{"compound": "NaGaH3 (sodium gallium hydride)", "space_group": "P21/c, No. 14", "method": "DD-r²SCANH with spin-orbit coupling", "calculated band-gap energy [eV]": 5.19}
{"compound": "ScAl31N32 (scandium aluminum nitride)", "space_group": "P-43m, No. 215", "method": "hybrid DFT (HSE06)", "calculated band-gap energy [eV]": 4.56}